formula, space group, case, functional, remark, result
the gas-phase dissociative electron attachment e⁻ + GeEtCl3 → GeEtCl2⁻ + Cl, -, -, r2SCAN-D4//ωB97X-D3(BJ), not checked against measurements, thermodynamic threshold energy at 0 K 1.23 eV
an isolated pair of neutral Ni and Sb atoms, -, "lowest electronic state found, classical scattering by the repulsive part of the potential, by centre-of-mass energy", scalar-relativistic LDA, not checked against measurements, diffusion cross section at 100 eV 4.27 Å²; diffusion cross section at 300 eV 2.77 Å²; diffusion cross section at 1000 eV 1.51 Å²; diffusion cross section at 3000 eV 0.803 Å²
gaseous HfMeF2, -, name: difluoro(methyl)hafnium, binary-encounter-Bethe (BEB) theory on Hartree-Fock orbitals with an ωB97M-V threshold, not checked against measurements; Hartree-Fock's electronic state may differ from DFT's, σ_max (total electron-impact ionization) 8.77 Å²; electron energy at the ionization cross section maximum 86 eV
gas-phase reaction BMe2(O2CH) → BMe2 + O2CH, -, -, PBE0-D3(BJ), -, "r(B-O), leaving ligand, reactant geometry 1.631 Å; overall Wiberg-Mayer bond order between the leaving ligand and the rest of the complex 1.19; Bader fragment charge of the leaving ligand before dissociation -0.79 e; electronic dissociation energy to unrelaxed fragments 565 kJ/mol"
cubic In2O3, -, "indium monovacancy, In site, CN = 6 (O), d_avg = 2.19 Å, M = 2 μB (q = +1), 1 μB (q = 0)", DD-r2SCAN + one-dimensional multiphonon theory with HSE06 coupling, "the same atoms are lower as another defect; other routes probably dominate; depends on where the coupling is taken; such values missed their lab check badly, and real capture can be far faster", "direct NMP electron capture cross section, 300 K, charge state +1 1.4e-16 cm²"
"detachment of the C(CHCH3)CHCHCHCH ring from Ru(cyclo[C(CHCH3)CHCHCHCH])* on Ru(10-11), with both the ring and Ru remaining adsorbed", -, -, optB88-vdW//rev-vdW-DF2, the same calculation in rev-vdW-DF2 missed its lab check, "intrinsic activation energy of the surface step, from the adsorbed reactant 0.34 eV"
"Xe–Tl pair (neutral atoms, isolated)", -, "lowest electronic state found, relative to the separated-atom limit", scalar-relativistic r2SCAN, "not checked against measurements; lacks spin-orbit coupling, which matters here", interaction energy at a separation of 2 Å 9.616 eV; interaction energy at a separation of 2.2 Å 4.989 eV; interaction energy at a separation of 2.4 Å 2.555 eV; interaction energy at a separation of 2.6 Å 1.261 eV; interaction energy at a separation of 2.8 Å 0.579 eV; interaction energy at a separation of 3 Å 0.228 eV
RhSi, P213, "free-standing 0.86 nm diameter [110] nanowire, 30 atoms per repeat, as Rh15Si15", PBEsol on rescaled r2SCAN geometries, not checked against measurements, excess energy with respect to bulk at 0 K 0.831 eV atom⁻¹; (E − E_bulk)/A at 0 K (A the nominal surface area) 2.24 J/m^2